DFT results

crystal  system  functional  remark  distance from N to the nearest host atom [Å]  coordination number of N
additional N atom in a-TaN  averaged over supercells, most stable site in each  r2SCAN  a most stable site has a host atom moved to another place, and a lower one may have been missed; a learned potential made the glass  2.09  5.3
additional N atom in a-Ti42Si8N50  averaged over supercells, most stable site in each  r2SCAN  a most stable site has a host atom moved to another place, and a lower one may have been missed; a learned potential made the glass  1.85  4.7
additional N atom in a-TiSi  mean over cells, at the highest saddle of the easiest endless path  r2SCAN  a learned potential made the glass  1.84  5